harmonic transition-state theory on optB88-vdW//rev-vdW-DF2 gives *MoO2Br2 → *MoO2Br + *Br on CO*-precovered Mo(321), 7.2 CO* nm⁻² (surface cell area 1.11 nm²) (remark: the same calculation in rev-vdW-DF2 missed its lab check on clean surfaces' barriers; the saddle has no imaginary mode on a rigid slab; the layer rearranges into a higher form than its reference, and a lower one may exist; may be too fast, as any rise to the separated fragments isn't counted) a log10(sr) at 300 °C, with sr the reactive sticking coefficient without blocking by the layer of 0.0.

harmonic transition-state theory on optB88-vdW//rev-vdW-DF2 gives SiCl4* → SiCl3* + Cl* on Co/Si-terminated CoSi(100) with 1.9 Cp/nm² preadsorbed (surface cell area 1.56 nm²) (remark: the same calculation in rev-vdW-DF2 missed its lab check on clean surfaces' barriers; any barrier to entering the layer is left out; DFT didn't follow the whole path; may be too fast, as any rise to the separated fragments isn't counted) a log10(sr) at 300 °C, with sr the reactive sticking coefficient without blocking by the layer of -0.2.

harmonic transition-state theory on RPBE//rev-vdW-DF2 gives *Ir(CH2CHCH2)3 → *Ir(CH2CHCH2)2(CH2CHCH) + *H on NH*-precovered Ir(111), 3.7 NH* nm⁻² (surface cell area 1.61 nm²) (remark: counts from the reactant's rearranged layer; the top may be too high, as its layer is in a higher form than the reactant's; the search may have missed a lower arrangement of the layer; the barrier may be far too high, as the top wasn't joined to the reactant; the barrier may be too low, as DFT didn't follow the whole path; any barrier to entering the layer is left out; no saddle, as the path falls straight to the products; may be too fast, as any rise to the separated fragments isn't counted) a log10(sr) at 300 °C, with sr the reactive sticking coefficient without blocking by the layer of -25.0.

harmonic transition-state theory on RPBE//rev-vdW-DF2 gives the reaction (CH3)2NNH2* → N(CH3)2* + NH2* on Ru(0001) precovered with 1.9 (MeCp) per nm² (surface cell area 1.59 nm²) (remark: any barrier to entering the layer is left out; may be too fast, as any rise to the separated fragments isn't counted) a log10(sr) at 300 °C, with sr the reactive sticking coefficient without blocking by the layer of -9.5.

harmonic transition-state theory on optB88-vdW//rev-vdW-DF2 gives the reaction Rh(C2H4)2(acac)* → Rh(C2H4)(acac)* + C2H4* on Rh(111) precovered with 5.7 NH per nm² (1.57 nm² cell, acac: acetylacetonate) (remark: the same calculation in rev-vdW-DF2 missed its lab check on clean surfaces' barriers; the barrier may be far too high, as the path may not begin at the reactant's lowest pose; any barrier to entering the layer is left out; DFT didn't follow the whole path; may be too fast, as any rise to the separated fragments isn't counted) a log10(sr) at 300 °C, with sr the reactive sticking coefficient without blocking by the layer of -5.3.

harmonic transition-state theory on r²SCAN+rVV10//rev-vdW-DF2 predicts that MoO2Cl2* → MoOCl2* + O* on H-precovered, Si-terminated tetragonal MoSi2(112) (7.3 H/nm²) (surface cell area 1.24 nm²) (remark: the same calculation in rev-vdW-DF2 missed its lab check on clean surfaces' barriers; the surface itself rearranges; the layer rearranges into a higher form than its reference, and a lower one may exist; may be too fast, as any rise to the separated fragments isn't counted) has a log10(sr) at 300 °C, with sr the reactive sticking coefficient without blocking by the layer of 0.0.

harmonic transition-state theory on r²SCAN+rVV10//rev-vdW-DF2 predicts that AlCl3* → AlCl2* + Cl* over Al-terminated RuAl(100) in the presence of 11.2 CO per nm² (surface cell area 1.07 nm²) (remark: the same calculation in rev-vdW-DF2 missed its lab check on clean surfaces' barriers; the saddle has no imaginary mode on a rigid slab; the layer rearranges into a higher form than its reference, and a lower one may exist; may be too fast, as any rise to the separated fragments isn't counted) has a log10(sr) at 300 °C, with sr the reactive sticking coefficient without blocking by the layer of -13.1.

harmonic transition-state theory on r²SCAN+rVV10//rev-vdW-DF2 predicts that the reaction SiH3N(CH3)2* → N(CH3)2* + SiH3* on Ni/Si-terminated NiSi(111) precovered with 1.9 (EtCp) per nm² (surface cell area 1.54 nm²) (remark: the same calculation in rev-vdW-DF2 missed its lab check on clean surfaces' barriers; any barrier to entering the layer is left out; may be too fast, as any rise to the separated fragments isn't counted) has a log10(sr) at 300 °C, with sr the reactive sticking coefficient without blocking by the layer of -1.1.

harmonic transition-state theory on RPBE//rev-vdW-DF2 gives SiCl4* dissociation to SiCl3* + Cl* over Si-precovered, Si-terminated CoSi2(111) (16.1 adatoms/nm²) (surface cell area 1.12 nm²) (remark: may be too fast, as any rise to the separated fragments isn't counted) a log10 of the fraction of gas-phase collisions with the surface that lead to reaction at 300 °C of -16.2.

harmonic transition-state theory on rev-vdW-DF2 predicts that the reaction SiH3N(CH3)2* → SiH2N(CH3)2* + H* on Ru/Si-terminated CsCl-type RuSi(110) precovered with 7.2 Cl per nm² (0.97 nm² cell) (remark: this method missed its lab check on clean surfaces' barriers; the barrier may be too high, as the path starts above the reactants' lowest state; the surface itself rearranges; the layer rearranges into a higher form than its reference, and a lower one may exist; may be too fast, as any rise to the separated fragments isn't counted) has a log10(sr) at 300 °C, with sr the reactive sticking coefficient without blocking by the layer of 0.0.

harmonic transition-state theory on RPBE//rev-vdW-DF2 predicts that the reaction Ni(CH2CHCH2)(Cp)* → Ni(CH2CHCH)(Cp)* + H* on Al/Ni-terminated NiAl(110) precovered with 3.0 (Cp) per nm² (surface cell area 1.64 nm²) (remark: the barrier may be too high, as the path starts above the reactants' lowest state; may be too fast, as any rise to the separated fragments isn't counted) has a log10(sr) at 300 °C, with sr the reactive sticking coefficient without blocking by the layer of -29.2.

harmonic transition-state theory on optB88-vdW//rev-vdW-DF2 gives Si2H6* → SiH3SiH2* + H* on the Si-terminated tetragonal WSi2(112) surface with 9.6 CO/nm² preadsorbed (surface cell area 1.24 nm²) (remark: the same calculation in rev-vdW-DF2 missed its lab check on clean surfaces' barriers; the layer has a lower arrangement that the search missed; the surface itself rearranges; counts from the reactant's rearranged layer; the search may have missed a lower arrangement of the layer; may include a further rebuilding of the surface; the layer is metastable) a log10(sr) at 300 °C, with sr the reactive sticking coefficient without blocking by the layer of -15.9.

harmonic transition-state theory on rev-vdW-DF2 predicts that the reaction Ti(CH3)Cl3* → TiCl3* + CH3* on Si-terminated C54-TiSi2(111) precovered with 8.8 CH3 per nm² (surface cell area 1.36 nm²) (remark: this method missed its lab check on clean surfaces' barriers; the surface itself rearranges; the layer rearranges into a higher form than its reference, and a lower one may exist; may include a further rebuilding of the surface; only an estimate, as no saddle converged; may be too fast, as any rise to the separated fragments isn't counted) has a log10(sr) at 300 °C, with sr the reactive sticking coefficient without blocking by the layer of -22.3.

harmonic transition-state theory on optB88-vdW//rev-vdW-DF2 predicts that the reaction Ni(CO)4* → Ni(CO)3* + CO* on Si-terminated NiSi2(111) precovered with 5.2 CO per nm² (1.15 nm² cell) (remark: the same calculation in rev-vdW-DF2 missed its lab check on clean surfaces' barriers; the surface itself rearranges; any barrier to entering the layer is left out; may be too fast, as any rise to the separated fragments isn't counted) has a log10(sr) at 300 °C, with sr the reactive sticking coefficient without blocking by the layer of -3.5.